DFT results

Compound, Symmetry, Case, Theory, Remark, Result
CsGe4Nb16Te16, "P4/m, No. 83", -, r2SCAN+rVV10, -, formation enthalpy -0.6 eV per atom
La2IrCl2(0001), "P-3m1, No. 164", -, DFT (r2SCAN), "on (0001), next to Ir and La", energy barrier for dissociating gaseous H2 on the surface (r²SCAN) 1.12 eV; energy of the H2 dissociation transition state with the r2SCAN functional 1.12 eV; r2SCAN energy of H2 fragments coadsorbed on neighboring sites -0.67 eV
gadolinite (Y2Be2FeSi2O10), -, (010) surface, DFT (r2SCAN), -, specific surface energy 1.4 J m-2
Ba9Ir2, Im-3, -, r2SCAN+rVV10, -, computed electronic band gap 0.0 eV